DFT results

r²SCAN+rVV10 gives In$_2$PbGeTe$_2$ [Cm, monoclinic] (ε$_{biax}$ = +1% in the (001) plane) a lowest zone-center optical phonon frequency (negative if imaginary) of 28.59 cm^-1. DFT-PBEsol gives CdHgSTe [Cm, monoclinic] a lowest zone-center optical phonon frequency (negative if imaginary) of 21.48 cm^-1. DFT-r2SCAN predicts that Mg2STe [I-42d] has a lowest zone-center optical phonon frequency (negative if imaginary) of 72.72 cm^-1, an orientation-averaged phonon thermal conductivity at 300 K of 8.795 W/(m K), a lattice thermal conductivity perpendicular to the c axis at 300 K of 8.899 W/(m K), a lattice thermal conductivity κ$_L$ along c at 300 K of 8.587 W/(m K) and a directionally averaged lattice thermal conductivity at 300 K without isotope scattering of 9.158 W/(m K). DFT-PBEsol gives NiAuAg$_2$ [R3m, rhombohedral] a lowest zone-center optical phonon frequency (negative if imaginary) of 53.85 cm^-1. DFT-PBEsol gives dinickel germanide (Ni$_2$Ge) [P6$_3$/mmc, hexagonal] (ε$_{biax}$ = -1% in the (11$\bar{2}$0) plane) a lowest zone-center optical phonon frequency (negative if imaginary) of 90.28 cm^-1. DFT-PBEsol gives Sn$_2$SiGe$_2$ [R3m, rhombohedral] (at a pressure of 4 GPa) a lowest zone-center optical phonon frequency (negative if imaginary) of 23.36 cm^-1. PET-OMat-S+D3(BJ) (machine-learned potential) gives Zn$_3$Se$_2$Te [C222, orthorhombic] a lowest zone-center optical phonon frequency (negative if imaginary) of 49.27 cm^-1, an orientation-averaged phonon thermal conductivity at 300 K of 4.164 W/(m K) and a directionally averaged lattice thermal conductivity at 300 K without isotope scattering of 4.226 W/(m K). DFT-r2SCAN predicts that CsY$_2$TlSe$_4$ [P$\bar{6}$m2, hexagonal] (-1% uniaxial strain parallel to [0001]) has a lowest zone-center optical phonon frequency (negative if imaginary) of 36.77 cm^-1, a mean clamped-ion dielectric constant of 5.946, a directionally averaged long-wavelength refractive index of 2.438 and a birefringence (n$_e$ − n$_o$) of -0.083. r²SCAN+D3(BJ) predicts that silicon tetrabromide (SiBr$_4$) [I$\bar{4}$2m, tetragonal] (at a pressure of 2 GPa) has a lowest zone-center optical phonon frequency (negative if imaginary) of 62.75 cm^-1. DFT-r2SCAN predicts that Fe2Co [I4/mmm] has a lowest zone-center optical phonon frequency (negative if imaginary) of 246.8 cm^-1. DFT-r2SCAN gives Pb$_2$AlNbO$_6$ [Fm$\bar{3}$m, cubic] (shear strain of +3.6% between the [001] and [110] directions) a lowest zone-center optical phonon frequency (negative if imaginary) of -41.29 cm^-1, a mean clamped-ion dielectric constant of 6.147 and a directionally averaged long-wavelength refractive index of 2.479. DFT-r2SCAN gives aluminum monotelluride (AlTe) [Fm$\bar{3}$m, cubic] (-1.5% uniaxial strain parallel to [001]) a lowest zone-center optical phonon frequency (negative if imaginary) of 109.4 cm^-1.